DFT results

| Formula | Theory | Remark | Result |
|---|---|---|---|
| La2Si2O7(011)/SrCN2(01-12) interface | r2SCAN+rVV10 with HSE06 band edges | - | valence band step from SrCN2 to La2Si2O7 -1.54 eV; conduction band step from SrCN2 to La2Si2O7 1.00 eV |
| AlInP2(100) [zincblende (110)]/ZnSe(110) interface | r2SCAN+rVV10 | not checked against measurements | valence band step from ZnSe to AlInP2 0.42 eV; conduction band step from ZnSe to AlInP2 0.45 eV |
| GaP(110)/LaCrO3(001) interface | r2SCAN+rVV10 with HSE06 band edges | - | valence band step from LaCrO3 to GaP 1.98 eV; conduction band step from LaCrO3 to GaP -0.22 eV |
| SnO2(101)/GeSe(100) interface | r2SCAN+rVV10 with HSE06 band edges | - | valence band step from GeSe to SnO2 -3.13 eV; conduction band step from GeSe to SnO2 -1.61 eV |